DFT results

Crystal  Symmetry  System  Theory  Remark  Formation energy [eV atom⁻¹]
orthorhombic Ta3MoW4B4  No. 38  -  r²SCAN  -  -0.44
orthorhombic Mn5Fe  No. 65  -  GGA-PBEsol  doubtful  -0.02
monoclinic Sc2Pd3Au4  No. 12  -  GGA-PBEsol  -  -0.69
rhombohedral Mg2Cd3S4Se  No. 160  -  SCAN+rVV10  doubtful: it includes the strain energy of another functional's geometry  -1.10
monoclinic Hf3PtS4Te4  No. 10  ultrathin sheet, 1 layer  MS-PBEl  doubtful: it includes the strain energy of another functional's geometry  -0.85
In3Ga2As4Sb  Cm  -  PET-OMat-S (machine-learned potential)  -  -0.23
tetragonal YbMn2Ge2  No. 139  -  PET-OMat-S (machine-learned potential)  -  -0.49
Ti4Fe  I4/m  -  GGA-PBEsol  -  -0.17
monoclinic MgZnGa4Se6Te2  No. 5  -  PET-OMat-S (machine-learned potential)  -  -0.61
In3Al2P4Sb  R3m  -  r²SCAN  -  -0.39
monoclinic GaNbO4 (gallium niobate)  No. 12  -  r²SCAN  -  -2.61
monoclinic La6PSb5  No. 12  -  LDA  doubtful: it includes the strain energy of another functional's geometry  -1.29
U2Pt2Sn  P4/mbm  -  GGA-PBEsol  -  -0.45
rhombohedral Co2Pt3Ni2  No. 160  -  GGA-PBEsol  -  0.03
Cr2Pd3Pt3  Fmmm  -  GGA-PBEsol  -  -0.16
orthorhombic YScIr  No. 62  -  PET-OMAD-S (machine-learned potential)  doubtful: it relaxed to a cell whose proportions differ from the given one's by over 8%  -0.76
monoclinic Fe3Ir8  No. 12  -  MACE-MPA-0 (machine-learned potential)  -  -0.05
cubic TiMnRuSn  No. 216  -  MACE-MPA-0 (machine-learned potential)  -  -0.37
orthorhombic PbCdSn2TeSe3  No. 47  -  HSE06  doubtful: it includes the strain energy of another functional's geometry  -0.44
rhombohedral Ti4C3Bi  No. 166  -  r²SCAN+SOC  -  -0.81
monoclinic YScTa2Ir4Sb2P2  No. 6  -  LDA  doubtful: it includes the strain energy of another functional's geometry  -0.68
Rb2MgZnAu2Te4  C222  -  MACE-MPA-0 (machine-learned potential)  -  -0.69
InGaAl8N10  P4/m  -  GGA-PBEsol  -  -1.05
La4Fe4Si5Ge3  Cm  -  HSE06  doubtful: it includes the strain energy of another functional's geometry  -0.33